Computed values

Mg5Sn2 in Ibam, #72 by DFT (PBEsol) => enthalpy of formation -0.16 eV per atom
Zr2Si in I4/mcm, #140, Pb-for-Si substitution, 1 in 8 by DFT (PBEsol) => ΔE_sub 2.27 eV
Ir2ZnGa in Fm-3m, #225, neutral Ir vacancy defect, 32-atom cell, from the pure elements by hybrid DFT (HSE06) (remark: doubtful: it includes the strain energy of another functional's geometry) => energy of formation 1.42 eV
(010) Ta4CN surface in C2/m, #12, 7.7 Å film by DFT (PBEsol) => density of electronic states g(E) within roughly 0.2 eV on either side of the Fermi level 0.686 states/eV per atom